First-principles data

When Ni2O(PO4) [I41/amd] is calculated with r2SCAN, the formation energy is -1.71 eV/atom. When CuIn3P2S2 [P-4m2] is calculated with r2SCAN, the net magnetic moment is 0.00 μB/atom. When the (211) surface plane of B2 MnNi is calculated with r2SCAN, the surface energy is 2.30 J/m2. When Pt7Sc4Si2 [Pbam, no. 55] is calculated with r2SCAN, the net magnetic moment is 0.00 μB/atom.